Calculated properties

compound, system, method, remark, total electron-impact ionization cross section at 100 eV [Å²], total electron-impact ionization cross section at 200 eV [Å²], total electron-impact ionization cross section at 500 eV [Å²], total electron-impact ionization cross section at 1000 eV [Å²]
gaseous InCl3(NH3), name: amminetrichloroindium, binary-encounter-Bethe (BEB) theory on G0W0 levels//ωB97X-D3(BJ), not checked against measurements, 16.8, 13.4, 7.93, 4.83
gaseous NiHF, name: fluorohydridonickel, binary-encounter-Bethe (BEB) theory on G0W0 levels//ωB97X-D3(BJ), not checked against measurements, 5.04, 4.74, 3.31, 2.18
gaseous AlF3(SMe2), name: (dimethyl sulfide)trifluoroaluminium, binary-encounter-Bethe (BEB) theory on G0W0 levels//ωB97X-D3(BJ), not checked against measurements, 14.6, 12.3, 7.56, 4.67
gaseous SnMe3(OAc), name: (acetato)trimethyltin, binary-encounter-Bethe (BEB) theory on G0W0 levels//ωB97X-D3(BJ), not checked against measurements, 21.0, 16.8, 9.86, 5.98
gaseous HCOOMe, name: methyl formate, binary-encounter-Bethe (BEB) theory on G0W0 levels//ωB97X-D3(BJ), not checked against measurements, 8.00, 6.75, 4.15, 2.56
gaseous AlH2Cl, name: chlorodihydridoaluminium, binary-encounter-Bethe (BEB) theory on G0W0 levels//ωB97X-D3(BJ), not checked against measurements, 6.80, 5.05, 2.81, 1.66
gaseous BMe2(OCH2CF3), "name: dimethyl(2,2,2-trifluoroethoxy)borane", binary-encounter-Bethe (BEB) theory on G0W0 levels//ωB97X-D3(BJ), not checked against measurements, 16.6, 14.1, 8.79, 5.46
gaseous Zr(SH)4, name: tetrakis(sulfanyl)zirconium, binary-encounter-Bethe (BEB) theory on G0W0 levels//ωB97X-D3(BJ), not checked against measurements, 20.2, 15.1, 8.45, 5.02
gaseous InCl3(PMe3), name: trichloro(trimethylphosphine)indium, binary-encounter-Bethe (BEB) theory on G0W0 levels//ωB97X-D3(BJ), not checked against measurements, 26.1, 20.5, 12.0, 7.24
gaseous Zn(OMe)2, name: dimethoxozinc, binary-encounter-Bethe (BEB) theory on G0W0 levels//ωB97X-D3(BJ), not checked against measurements, 12.4, 10.8, 6.92, 4.40
gaseous CF2BrI, name: bromodifluoroiodomethane, binary-encounter-Bethe (BEB) theory on G0W0 levels//ωB97X-D3(BJ), not checked against measurements, 12.3, 9.81, 5.83, 3.56
gaseous Si(O)MeF, name: fluoro(methyl)oxosilicon, binary-encounter-Bethe (BEB) theory on G0W0 levels//ωB97X-D3(BJ), not checked against measurements, 8.28, 6.94, 4.26, 2.63
gaseous BMe3(AsH3), name: (arsine)trimethylboron, binary-encounter-Bethe (BEB) theory on G0W0 levels//ωB97X-D3(BJ), not checked against measurements, 16.5, 12.6, 7.15, 4.28
gaseous BCl3(thf), name: trichloro(tetrahydrofuran)boron, binary-encounter-Bethe (BEB) theory on G0W0 levels//ωB97X-D3(BJ), not checked against measurements, 23.6, 18.6, 10.8, 6.51
gaseous Mg(OH)(hfac), name: (hexafluoroacetylacetonato)(hydroxo)magnesium, binary-encounter-Bethe (BEB) theory on Hartree-Fock orbitals with an ωB97M-V threshold, not checked against measurements, 18.2, 16.5, 10.8, 6.81
gaseous TaCl3Br2, name: dibromotrichlorotantalum, binary-encounter-Bethe (BEB) theory on G0W0 levels//ωB97X-D3(BJ), not checked against measurements, 21.6, 16.5, 9.37, 5.60
gaseous TiCpF3, name: (cyclopentadienyl)trifluorotitanium, binary-encounter-Bethe (BEB) theory on G0W0 levels//ωB97X-D3(BJ), not checked against measurements, 17.4, 14.8, 9.24, 5.75
gaseous CF2ICF2I, "name: tetrafluoro-1,2-diiodoethane", binary-encounter-Bethe (BEB) theory on G0W0 levels//ωB97X-D3(BJ), not checked against measurements, 16.9, 13.8, 8.43, 5.20
gaseous SiF2Cl, name: chlorodifluorosilyl radical, binary-encounter-Bethe (BEB) theory on G0W0 levels//ωB97X-D3(BJ), not checked against measurements, 7.82, 6.58, 4.06, 2.51
gaseous NHCl2, name: dichloroamine, binary-encounter-Bethe (BEB) theory on G0W0 levels//ωB97X-D3(BJ), not checked against measurements, 8.72, 6.85, 3.98, 2.39
gaseous AsHCl2, name: dichloroarsine, binary-encounter-Bethe (BEB) theory on G0W0 levels//ωB97X-D3(BJ), not checked against measurements, 10.5, 7.91, 4.45, 2.64
gaseous SnOCl2, name: dichlorooxotin, binary-encounter-Bethe (BEB) theory on G0W0 levels//ωB97X-D3(BJ), not checked against measurements, 11.4, 8.89, 5.15, 3.10